Simulation summary

Sn5Ge3O8 (Pmm2, no. 25), sheet, 2 layers thick
functional: r2SCAN+rVV10
remark: doubtful
E_vac − E_CBM: 3.9 eV

SrGaAlS4 (strontium gallium aluminum sulfide) (P4/nbm, no. 125), (100)-oriented surface, slab thickness = 11.0 Å
functional: r²SCAN
E_vac − E_CBM: 3.4 eV

Rb2Se5 (rubidium selenide) (C2/m, no. 12), (010)-oriented surface, slab thickness = 12.7 Å
functional: r²SCAN
E_vac − E_CBM: 3.4 eV

PbClI (P4/nmm), (100) surface, 11.8 Å film
functional: HISS+SOC
E_vac − E_CBM: 4.4 eV

BaMgO2 (Pnma), (001) surface, 6.0 Å film
functional: HISS+SOC
E_vac − E_CBM: 1.6 eV

Ga3Al2As5 (gallium aluminum arsenide) (I-4m2, no. 119), (100)-oriented surface, slab thickness = 8.0 Å
functional: HSE
E_vac − E_CBM: 3.9 eV

Bi5SbSe2Te7 (Cm, no. 8), sheet, 1-layer
functional: HSE06+D3
E_vac − E_CBM: 4.4 eV

Li3BrI2 (Imm2, no. 44), (100)-oriented surface, slab thickness = 10.9 Å
functional: GGA-PBEsol
E_vac − E_CBM: 2.1 eV

gamma-palladium dichloride (P21/c, no. 14), sheet, 2 layers thick
functional: rev-vdW-DF2
E_vac − E_CBM: 5.9 eV

Mg2STe (R3m, no. 160), (11-20)-oriented surface, slab thickness = 10.6 Å
functional: HISS+SOC
E_vac − E_CBM: 2.9 eV

FeBi2HfO6 (iron bismuth hafnium oxide) (P21/c, no. 14), (010)-oriented surface, slab thickness = 9.0 Å
functional: r2SCAN+rVV10
E_vac − E_CBM: 3.4 eV

SnS (tin(II) sulfide), sheet
functional: WC
E_vac − E_CBM: 3.2 eV

ZrS2I2 (C2/m, no. 12), sheet, 2 layers thick
functional: LDA
E_vac − E_CBM: 4.7 eV

InSiS3 (P-31m, no. 162), sheet, 2 layers thick
functional: rev-vdW-DF2
E_vac − E_CBM: 4.9 eV

InSiTe3, sheet
functional: LDA
E_vac − E_CBM: 4.7 eV

NiSr2O3Cl, (100) film, slab thickness of about 8 Å
functional: r²SCAN
E_vac − E_CBM: 4.8 eV